formula, symmetry, method, result
CN5Zr6, C2/m, r²SCAN, shear modulus 163 GPa; Young's modulus 403 GPa; Poisson ratio 0.24; density 7.12 g/cm³; hydrostatic bulk modulus 255 GPa; universal anisotropy index 0.18
Mg3P2Pd4Pt3, Cmmm, r²SCAN, interband ε2 (0.5 eV) 53; interband ε2 (0.75 eV) 37; interband ε2 (1 eV) 37; interband ε2 (1.25 eV) 28; interband ε2 (1.5 eV) 29; interband ε2 (2 eV) 22
Hf6P2N, C2/m, r²SCAN, permittivity at 633 nm (ε1) 5.3; permittivity at 633 nm (ε2) 19
CaCrO10Si4, P4/ncc, r2SCAN+U, mean spins with what they induce (Cr) 4 μB